r²SCAN+rVV10 run on amorphous SiO2 with 4.1 OH per nm², band of the skeletal bend at CH bonded to two C (mixed with the skeletal bend at C bonded to two C and Si; the 3rd highest in wavenumber of 3 such; one mode per cell) at the reacting site after the step O-H* + SiPh(OMe)3 → O-SiPh(OMe)2* + MeOH, 1.5 nm² cell (remark: such values missed their lab check in r2SCAN+rVV10; one small patch, and a learned potential made the glass; the product may have lower forms) finished: harmonic wavenumber = 402 cm-1, harmonic wavenumber with D in place of H = 349 cm-1
r²SCAN+rVV10 run on GaN(0001) covered by 3/4 ML NH2 + 1/4 ML NH3 at Ga atop sites, band of the torsion of NH2 bonded to Ga (the 3rd highest in wavenumber of 4 such; 3 modes per cell), cell covering 1.0 square nanometres (remark: the slab has an unscreened polarization field) finished: harmonic wavenumber (intensity-weighted mean) = 445 cm-1, harmonic wavenumber with D in place of H = 334 cm-1
r²SCAN+rVV10 run on β-Si3N4(0001) with 6.0 NH2/nm² and 6.0 NH/nm², gain peak (mostly the N-H stretch of hydrogen-bonded NH2 bonded to two Si) in the infrared difference spectrum (after less before, reacting groups only, field normal to the surface, 20 cm-1 line width) of the step N-H* + MoCl5 → N-MoCl4* + HCl, cell covering 1.5 square nanometres (remark: such values missed their lab check in r2SCAN+rVV10; the product may have lower forms) finished: harmonic wavenumber = 3192 cm-1
r²SCAN+rVV10 run on H-terminated Si(110) (one H per surface Si atom), band of the bend of SiH bonded to three Si (10 modes per cell) at the reacting site before the step Si-H* + MoO2Cl2 → Si-MoO2Cl* + HCl, cell covering 1.3 square nanometres finished: harmonic wavenumber (intensity-weighted mean) = 626 cm-1, harmonic wavenumber with D in place of H = 467 cm-1
r2SCAN run on 2H-WS2 (No. 194), hydrogen interstitial adjacent to a carbon-for-sulfur substitution, 2H polytype, at the measured lattice, charge -1, C3v symmetry, local vibrational mode: the 4th highest of 4, 2-fold degenerate finished: harmonic wavenumber = 575 cm-1, harmonic wavenumber (D in place of the defect's H) = 524 cm-1, harmonic wavenumber (¹³C in place of ¹²C at the defect's C) = 556 cm-1
r2SCAN run on 4H-SiC, oxygen interstitial adjacent to the carbon self-interstitial, 4H polytype, charge +2, Cs symmetry, local vibrational mode: the highest of 6 found about its light atoms, mainly a stretch of C-C (remark: further local modes may be missing) finished: harmonic wavenumber = 1514 cm-1, harmonic wavenumber (¹³C in place of ¹²C at the defect's C) = 1474 cm-1, harmonic wavenumber (¹³C in place of ¹²C at a C 1.39 Å from the defect's C) = 1498 cm-1
rev-vdW-DF2 run on Ru(0001) with no preadsorbed species, band of the up-and-down vibration of H bonded to three Ru (one mode per cell) at the reacting site before the step NMe2* + H* → HNMe2 (earlier: HNMe2 dissociates at a bond to H), cell covering 1.0 square nanometres (remark: such values missed their lab check in r2SCAN+rVV10) finished: harmonic wavenumber = 1105 cm-1
HSE06 at r²SCAN's lattice run on α-Al2O3 (R-3c), C on Al's site next to N on O's site, charge 0, C1 symmetry, local vibrational mode: the highest of 3, shared by the defect's C and N (remark: its lab check passed, but had no case like this) finished: harmonic wavenumber = 1530 cm-1
HSE06 at r²SCAN's lattice run on monoclinic HfO2, hydrogen interstitial adjacent to the hydrogen interstitial, charge 0, C1 symmetry, local vibrational mode: the highest of 4, mainly a stretch of H-H finished: harmonic wavenumber = 4306 cm-1
r2SCAN run on diamond-cubic Ge (Fd-3m), interstitial O next to interstitial O, at the measured lattice, charge 0, Cs symmetry, local vibrational mode: the highest of 4, shared by the defect's O and O finished: harmonic wavenumber = 807 cm-1, harmonic wavenumber (64-site cell, one k-point) = 795 cm-1, harmonic wavenumber (¹⁸O in place of ¹⁶O at both of the defect's O) = 765 cm-1